Calculated properties

compound  space group  case  functional  surface energy γ [J/m^2]
CoNiGeSi(110) slab  Pmm2  d_slab = 4.5 Å  SevenNet-0 (machine-learned potential)  0.87